DFT results

ωB97X-D3(BJ) run on transition state for the gas-phase ligand-exchange reaction ReF6 + AlH(CH3)2 → ReHF5 + Al(CH3)2F, doublet path, step 1 of 2 finished: magnitude of the imaginary frequency = 219 cm-1, total Hirshfeld charge on the first reactant's atoms = 0.15 e, net spin population on the first reactant's atoms = 0.97
ωB97X-D3(BJ) run on transition state of the gas-phase protolysis Al(CH3CH(CH3)O)(CH3)2 + CH3CH2OH → Al(CH3CH2O)(CH3)2 + CH3CH(CH3)OH, on the singlet surface finished: magnitude of the imaginary frequency = 1023 cm-1, total Hirshfeld charge on the first reactant's atoms = -0.04 e
ωB97X-D3(BJ) run on activated complex in the gas-phase protolytic reaction between SnClI3 and HI that yields SnI4 and HCl, on the singlet surface finished: magnitude of the imaginary frequency = 644 cm-1, total Hirshfeld charge on the first reactant's atoms = 0.01 e
ωB97X-D3(BJ) run on transition state for the protolysis reaction WBr5 + (CH3)2NNH2 → W(CH3N(CH3)NH)Br4 + HBr in the gas phase, on the doublet potential energy surface finished: magnitude of the imaginary frequency = 904 cm-1, total Hirshfeld charge on the first reactant's atoms = -0.31 e, net spin population on the first reactant's atoms = 0.97
ωB97X-D3(BJ) run on the transition state of the gas-phase ligand exchange IrCl(CO)3 + SiH(CH3)3 → IrH(CO)3 + SiCl(CH3)3, singlet path, step 1 of 2 finished: magnitude of the imaginary frequency = 128 cm-1, Ir-Si distance (additional bond between the two reactants) = 2.78 Å, Ir-Si Mayer bond order (additional bond between the two reactants) = 0.22, total Hirshfeld charge on the first reactant's atoms = -0.06 e
ωB97X-D3(BJ) run on transition state of the gas-phase ligand exchange V(N(CH3)2)4 + Si2H6 → VH(N(CH3)2)3 + CH3N(CH3)SiH2SiH3, on the doublet potential energy surface finished: magnitude of the imaginary frequency = 89 cm-1, V-Si distance (additional bond between the two reactants) = 2.89 Å, V-Si Mayer bond order (additional bond between the two reactants) = 0.19, total Hirshfeld charge on the first reactant's atoms = 0.20 e, net spin population on the first reactant's atoms = 0.98
B3LYP-D4/C-PCM run on the first transition state in the aqueous cleavage of the Sn-O bond of Sn(OH)3-OGa(OH)2(H2O) (a cluster model of an oxide of In, Ga, Zn or Sn, such as IGZO or ITO) by oxalic acid, 3 further explicit waters, etchant at 1 mol/L, a path on which the metal first binds the new group; at this point: Sn-O forms finished: magnitude of the imaginary frequency = 50 cm-1
ωB97X-D3(BJ) run on transition state of the gas-phase abstraction MoCp2Cl2 + CH3 → MoCp2Cl + CH3Cl, on the doublet potential energy surface finished: magnitude of the imaginary frequency = 548 cm-1, total Hirshfeld charge on the first reactant's atoms = -0.01 e, net spin population on the first reactant's atoms = 0.39
B3LYP-D4/C-PCM run on first transition state in the aqueous cleavage of the Sn-O bond of Sn(OH)3-OGa(OH)2(H2O) (a cluster model of an oxide of In, Ga, Zn or Sn, such as IGZO or ITO) by HCl, 3 further explicit waters, etchant at 1 mol/L, its parts already together, a path on which the metal first binds the new group; at this point: Sn-Cl forms finished: magnitude of the imaginary frequency = 72 cm-1, angle between the forming bond and the bond to the leaving group = 69 degrees
ωB97X-D3(BJ) run on transition state for the gas-phase ligand-exchange reaction SnCl2 + SiH(CH3)3 → SnHCl + SiCl(CH3)3, on the singlet surface finished: magnitude of the imaginary frequency = 212 cm-1, Sn-Si distance (additional bond between the two reactants) = 3.27 Å, Sn-Si Mayer bond order (additional bond between the two reactants) = 0.17, total Hirshfeld charge on the first reactant's atoms = -0.06 e
ωB97X-D3(BJ) run on transition state of the gas-phase protolysis Ru(MeCp)2 + HCl → Ru(MeCp)Cl + MeCpH, singlet path; MeCpH: 1-methylcyclopentadiene finished: magnitude of the imaginary frequency = 328 cm-1, total Hirshfeld charge on the first reactant's atoms = 0.50 e
ωB97X-D3(BJ) run on the transition state of the gas-phase protolysis Pt(CH2CHCH2)2 + HI → Pt(CH2CHCH2)I + CH3CHCH2, singlet path, step 2 of 2 finished: magnitude of the imaginary frequency = 601 cm-1, Pt-H distance (additional bond between the two reactants) = 1.56 Å, Pt-H Mayer bond order (additional bond between the two reactants) = 0.70, total Hirshfeld charge on the first reactant's atoms = 0.32 e